Calculated properties

When Al substituting for Sn (6-fold site) in CuMn2Sn2 (Pmma) (25% Al) is calculated with r2SCAN, the length of lattice vector a is 5.370 angstrom, the cell parameter along the b axis is 4.257 angstrom, the unit-cell edge length c is 7.517 angstrom, the ⟨d⟩ from the doped site to its 6 NNs is 2.655 angstrom and the ΔV/V (per-atom volumes) is -3.199 %.
When Sb substituting for Se in SrCuSeF (P4/nmm) (1 in 8) is calculated with r2SCAN, the length of lattice vector a is 4.068 angstrom, the unit-cell edge length c is 8.947 angstrom, the ⟨d⟩ from the doped site to its 4 NNs is 2.556 angstrom and the ΔV/V (per-atom volumes) is 2.049 %.
When Bi(Sb) in B1 O3 Sb1 Sr3 (P6_3/mmc, hexagonal) (1 out of 6) is calculated with r2SCAN, the length of lattice vector a is 5.348 angstrom, the unit-cell edge length c is 13.70 angstrom, the ⟨d⟩ from the doped site to its 8 NNs is 3.456 angstrom and the ΔV/V (per-atom volumes) is 0.344 %.
When S(Te) in In1 Si1 Te3 (P-31m, trigonal) (1 out of 18) is calculated with r2SCAN+D3(BJ), the length of lattice vector a is 7.033 angstrom, the unit-cell edge length c is 7.210 angstrom, the avg. dopant–NN distance is 2.136 angstrom and the ΔV/V (per-atom volumes) is -1.452 %.
We ran HSE06 on S(Sb) (8-fold site) in rubidium antimonide RbSb (P2_1/c, monoclinic) (1 out of 16) and found that its length of lattice vector a is 7.429 angstrom, its cell parameter along the b axis is 7.307 angstrom, its unit-cell edge length c is 13.91 angstrom and its ΔV/V (per-atom volumes) is 0.009 %.
We ran r2SCAN on Ir2Co5Ni3 intermetallic (Cm, monoclinic) and found that its length of lattice vector a is 15.43 angstrom, its cell parameter along the b axis is 2.584 angstrom and its unit-cell edge length c is 5.985 angstrom.
When C5 Mo2 Si2 Ti1 (R3m, rhombohedral) is calculated with r2SCAN, the length of lattice vector a is 3.170 angstrom and the unit-cell edge length c is 40.68 angstrom.
When Cd(Sc) in scandium copper indium oxide ScCu2InO4 (C2/m, monoclinic) (1 out of 4) is calculated with r2SCAN, the length of lattice vector a is 11.67 angstrom, the cell parameter along the b axis is 3.279 angstrom, the unit-cell edge length c is 11.37 angstrom, the ⟨d⟩ from the doped site to its 6 NNs is 2.299 angstrom and the ΔV/V (per-atom volumes) is 1.545 %.
When Cd substituting for In in In2Al3P5 (C2) (1 in 6) is calculated with r2SCAN, the length of lattice vector a is 12.57 angstrom, the cell parameter along the b axis is 5.634 angstrom, the unit-cell edge length c is 8.895 angstrom, the ⟨d⟩ from the doped site to its 4 NNs is 2.555 angstrom and the ΔV/V (per-atom volumes) is -0.066 %.
We ran r2SCAN on Sn(Ti) in D022 titanium trialuminide (1 out of 9) and found that its length of lattice vector a is 3.881 angstrom, its unit-cell edge length c is 8.485 angstrom, its ⟨d⟩ from the doped site to its 12 NNs is 2.926 angstrom and its ΔV/V (per-atom volumes) is 2.066 %.
We ran r2SCAN on the lanthanum ruthenium antimonide LaRu2Sb2 (P4/nmm, tetragonal) and found that its length of lattice vector a is 4.570 angstrom and its unit-cell edge length c is 10.36 angstrom.
We ran HSE06 on Cd1 Hg1 Se4 Si1 (I-4, tetragonal) and found that its length of lattice vector a is 8.069 angstrom, its cell parameter along the b axis is 11.48 angstrom, its unit-cell edge length c is 5.705 angstrom, its crystallographic density Dx is 5.839 g/cc, its ⟨dNN⟩ is 2.401 angstrom and its average bond length from Si to its 4 closest atoms is 2.289 angstrom.
We ran r2SCAN on Ga(In) in titanium indium nitride Ti6In2N (P4/mmm, tetragonal) (1 out of 8) and found that its length of lattice vector a is 4.165 angstrom, its unit-cell edge length c is 8.258 angstrom, its ⟨d⟩ from the doped site to its 12 NNs is 2.855 angstrom and its ΔV/V (per-atom volumes) is -1.081 %.
When Zn substituting for Al (4-fold site) in In4Al2N5As (Cm) (1 in 6) is calculated with r2SCAN, the length of lattice vector a is 13.41 angstrom, the cell parameter along the b axis is 3.409 angstrom, the unit-cell edge length c is 8.408 angstrom, the ⟨d⟩ from the doped site to its 4 NNs is 2.078 angstrom and the ΔV/V (per-atom volumes) is 0.335 %.
We ran r2SCAN on BaRuIrO6 (P312) and found that its length of lattice vector a is 5.317 angstrom, its unit-cell edge length c is 5.523 angstrom, its crystallographic density Dx is 6.467 g/cc, its ⟨dNN⟩ is 2.023 angstrom and its average bond length from Ba to its 6 closest atoms is 2.689 angstrom.
When Bi substituting for Sn (site 1 of 2) in YRu4Sn6 (I-42m) (1 in 18) is calculated with r2SCAN, the length of lattice vector a is 6.883 angstrom, the unit-cell edge length c is 9.801 angstrom, the ⟨d⟩ from the doped site to its 4 NNs is 2.668 angstrom and the ΔV/V (per-atom volumes) is 0.493 %.
When S(As) in As1 In3 P2 (Pmm2, orthorhombic) (1 out of 4) is calculated with r2SCAN, the length of lattice vector a is 4.211 angstrom, the cell parameter along the b axis is 12.75 angstrom, the unit-cell edge length c is 5.981 angstrom, the ⟨d⟩ from the doped site to its 4 NNs is 2.648 angstrom and the ΔV/V (per-atom volumes) is 0.567 %.
When Ti(Co) in CsCl-type cobalt monosilicide (Pm-3m, cubic) (25% Ti-doped) is calculated with r2SCAN, the length of lattice vector a is 2.840 angstrom, the ⟨d⟩ from the doped site to its 8 NNs is 2.459 angstrom and the ΔV/V (per-atom volumes) is 8.609 %.
We ran r2SCAN on Mg1 Pb4 S4 Se1 (Cm, monoclinic) and found that its length of lattice vector a is 7.167 angstrom, its cell parameter along the b axis is 4.137 angstrom and its unit-cell edge length c is 17.31 angstrom.
We ran r2SCAN on Sb(Ti) in Ti2InN MAX phase (1 out of 16) and found that its length of lattice vector a is 3.083 angstrom, its unit-cell edge length c is 14.50 angstrom, its ⟨d⟩ from the doped site to its 3 NNs is 2.798 angstrom and its ΔV/V (per-atom volumes) is 4.260 %.
We ran r2SCAN on Bi(Cu) (4-fold site) in dolerophanite (Cu2SO5) (25% Bi-doped) and found that its length of lattice vector a is 10.53 angstrom, its cell parameter along the b axis is 6.527 angstrom, its unit-cell edge length c is 7.837 angstrom, its ⟨d⟩ from the doped site to its 4 NNs is 2.351 angstrom and its ΔV/V (per-atom volumes) is 15.93 %.
We ran PBEsol on Ga(Al) in manganese aluminum (P4/mmm, tetragonal) (25% Ga-doped) and found that its length of lattice vector a is 2.710 angstrom, its unit-cell edge length c is 3.470 angstrom, its ⟨d⟩ from the doped site to its 12 NNs is 2.627 angstrom and its ΔV/V (per-atom volumes) is -0.060 %.
We ran r2SCAN on Zn(Al) in yttrium aluminum nitride Y3AlN (Pm-3m, cubic) (1 out of 7) and found that its length of lattice vector a is 4.768 angstrom, its ⟨d⟩ from the doped site to its 12 NNs is 3.365 angstrom and its ΔV/V (per-atom volumes) is -0.035 %.
We ran r2SCAN on Ge(Si) in C2 Si1 V4 (Cmcm, orthorhombic) (1 out of 6) and found that its length of lattice vector a is 3.041 angstrom, its cell parameter along the b axis is 9.755 angstrom, its unit-cell edge length c is 10.29 angstrom, its ⟨d⟩ from the doped site to its 6 NNs is 2.467 angstrom and its ΔV/V (per-atom volumes) is 0.465 %.
We ran r2SCAN on Ba substituting for K in KICl2 (P63/mmc) (1 in 8) and found that its length of lattice vector a is 4.945 angstrom, its unit-cell edge length c is 15.83 angstrom, its ⟨d⟩ from the doped site to its 6 NNs is 3.089 angstrom and its ΔV/V (per-atom volumes) is 0.678 %.
When plutonium (Fddd, orthorhombic) is calculated with r2SCAN, the length of lattice vector a is 3.614 angstrom, the cell parameter along the b axis is 5.574 angstrom, the unit-cell edge length c is 6.863 angstrom, the crystallographic density Dx is 23.45 g/cc, the ⟨dNN⟩ is 2.388 angstrom and the closest atom–atom distance is 2.388 angstrom. When it is measured, the density is 17.14 g/cm³ (γ, high-temperature phase).
When Zn(Al) in Hf2Cr3Al intermetallic (R-3m, rhombohedral) (1 out of 4) is calculated with r2SCAN, the length of lattice vector a is 4.913 angstrom, the unit-cell edge length c is 12.99 angstrom, the ⟨d⟩ from the doped site to its 12 NNs is 2.740 angstrom and the ΔV/V (per-atom volumes) is -0.459 %.
We ran r2SCAN on monoclinic wolframite-type copper tungstate (P2/c, monoclinic) (remark: not the ground state) and found that its length of lattice vector a is 4.682 angstrom, its cell parameter along the b axis is 5.513 angstrom and its unit-cell edge length c is 5.070 angstrom.
We ran r2SCAN on P(S) in Cd1 Pb2 S2 Se1 (I4/mmm, tetragonal) (10% P-doped) and found that its length of lattice vector a is 4.165 angstrom, its unit-cell edge length c is 17.51 angstrom, its ⟨d⟩ from the doped site to its 6 NNs is 2.879 angstrom and its ΔV/V (per-atom volumes) is -0.918 %.
We ran r2SCAN on the potassium sodium rhodium hydride K2NaRhH6 (P-3m1, trigonal) and found that its length of lattice vector a is 5.821 angstrom and its unit-cell edge length c is 5.625 angstrom.
When Hg(Ga) in wolframite-type gallium tantalate (1 out of 4) is calculated with r2SCAN, the length of lattice vector a is 4.646 angstrom, the cell parameter along the b axis is 5.709 angstrom, the unit-cell edge length c is 5.040 angstrom, the ⟨d⟩ from the doped site to its 6 NNs is 2.208 angstrom and the ΔV/V (per-atom volumes) is 5.087 %.
When Se substituting for Si (11-fold site) in Fe3Al2Si3 (P-1) (1 in 12) is calculated with r2SCAN, the length of lattice vector a is 4.587 angstrom, the cell parameter along the b axis is 6.332 angstrom, the unit-cell edge length c is 7.467 angstrom, the ⟨d⟩ from the doped site to its 11 NNs is 2.565 angstrom and the ΔV/V (per-atom volumes) is 1.932 %.